Calculated properties

## (2×2)-O/Ru(0001) (0.25 ML, hcp hollow), surface Ru atom (bonded to 9 Ru, and to O of the adsorbate; 1.2 Å below the adsorbate-free surface's top heavy atom) beside reacted SOCl2 (split into OS (on Ru) and 2 × Cl (on Ru)), coverage 0.99 per nm²
r2SCAN ΔSCF on r2SCAN+rVV10 geometries results
remark: other products may be lower
Ru 3d5/2 core-level binding energy relative to E<sub>F</sub> (calibrated against one experimental peak): 279.77 eV
Ru 3d5/2 binding energy shift relative to the substrate peak: -0.23 eV
Ru 3d5/2 core-level shift excluding final-state screening, relative to the same line of the substrate: -0.17 eV
screening component of the substrate-referenced ruthenium 3d5/2 binding-energy shift: -0.06 eV